According to r2SCAN-D4/SMD//B3LYP-D4, aqueous Ge-O scission with F⁻ as the etching species (Ge(OH)3-OGeH3 cluster for GeO2) (3 additional explicit water molecules, 1 M etchant, associative mechanism) (remark: this method missed its lab check; the change with temperature is unreliable) has a per-bond log10 TST rate (rate in s⁻¹) for 1 M etchant at T = 80 °C of 2.2.
At the LC-ωPBE-D3(BJ)/SMD//B3LYP-D4 level, the aqueous cleavage of the Ge-Ge bond of GeH3-GeH3 (a cluster model of germanium) by F⁻ (extra explicit H2O: 3, etchant: 1 mol/L, pathway: direct, no adduct) (remark: this method missed its lab check; the change with temperature is unreliable; ωB97M-V's barriers for Ge and SiGe are far above those from measured etch rates) shows a per-bond log10 TST rate (rate in s⁻¹) for 1 M etchant at T = 80 °C of -13.0.
At the LC-ωPBE-D3(BJ)/SMD//B3LYP-D4 level, Ti–O bond cleavage by F⁻ in the titanium silicate cluster model Ti(OH)3-OSi(OH)3 in aqueous solution (3 additional explicit waters, etchant concentration 1 mol/L, via initial coordination of the entering group to the metal) (remark: this method missed its lab check; the change with temperature is unreliable; the metal has fewer neighbors than in many solids, so may react far more easily than its film; the metal may hold too few waters; ωB97M-V's barriers on metals are below measured ones; forms with a further bridge, which can be much lower, were left out) shows a per-bond log10 TST rate (rate in s⁻¹) for 1 M etchant at T = 80 °C of 6.0.
At the LC-ωPBE-D3(BJ)/SMD//B3LYP-D4 level, the aqueous cleavage of the Ge-S bond of Ge(OH)3-SGeH3 (a cluster model of sulfur-passivated germanium) by HF2⁻ (3 additional explicit water molecules, 1 M etchant, associative mechanism) (remark: this method missed its lab check; the change with temperature is unreliable) shows a per-bond log10 TST rate (rate in s⁻¹) for 1 M etchant at T = 80 °C of 0.8.
According to LC-ωPBE-D3(BJ)/SMD//B3LYP-D4, Si–C bond cleavage by aqueous HF2⁻ in the low-k organosilicate cluster model SiF3-CH3 (4 additional explicit water molecules, 1 M etchant, associative mechanism) (remark: this method missed its lab check; the change with temperature is unreliable) has a per-bond log10 TST rate (rate in s⁻¹) for 1 M etchant at T = 80 °C of -5.9.
At the ωB97M-V/C-PCM//B3LYP-D4 level, aqueous Ge–Ge bond scission in the Ge model cluster Ge(GeH3)3–GeH3 by HF (extra explicit H2O: 3, etchant: 1 mol/L, pathway: direct, no adduct) (remark: this method missed its lab check; the change with temperature is unreliable; ωB97M-V's barriers for Ge and SiGe are far above those from measured etch rates) shows a per-bond log10 TST rate (rate in s⁻¹) for 1 M etchant at T = 80 °C of -17.1.
According to PBE0-D3(BJ)/SMD//B3LYP-D4, the aqueous reaction between the HF2⁻ anion and Si(SiH3)3-H (a cluster analogue of silicon) that breaks the Si–H bond (3 additional explicit water molecules, 1 M etchant, associative mechanism) (remark: this method missed its lab check; the change with temperature is unreliable) has a per-bond log10 TST rate (rate in s⁻¹) for 1 M etchant at T = 80 °C of -1.0.
According to r2SCAN-D4/SMD//B3LYP-D4, the aqueous reaction Si(OH)3-N(SiH3)2 + H3PO4 + H3O⁺ (Si–N cleavage, silicon nitride cluster model) (associative mechanism, 3 additional explicit waters, preformed etchant complex at 1 mol/L) (remark: this method missed its lab check; the change with temperature is unreliable; ωB97M-V's Si-N barriers are far below those from measured etch rates) has a lg(k/s⁻¹) per bond from Eyring theory at 80 °C and c(preassociated etchant) = 1 mol/L of 3.5 and a lg(k/s⁻¹) per bond from Eyring theory at 160 °C and c(preassociated etchant) = 1 mol/L of 3.3.